Simulation summary

Within PBEsol, PtK2S2 (Immm) is found to have a softest optical mode frequency at q = 0 (negative if unstable) of 89.17 cm-1, an average high-frequency dielectric constant of 5.582 and an isotropically averaged refractive index n(λ → ∞) of 2.363. Within PBEsol, Ga2AlP3 (Cmc21) is found to have a softest optical mode frequency at q = 0 (negative if unstable) of 79.23 cm-1, a mean phonon thermal conductivity κph at a temperature of 300 K of 47.09 W/m·K and a mean phonon thermal conductivity κph at 300 K, excluding phonon-isotope scattering of 47.97 W/m·K. Within PBEsol, L21 InCo2Fe is found to have a softest optical mode frequency at q = 0 (negative if unstable) of 181.1 cm-1. RbBiSeTe (R3m) was studied in PBEsol, where its softest optical mode frequency at q = 0 (negative if unstable) equals 54.84 cm-1.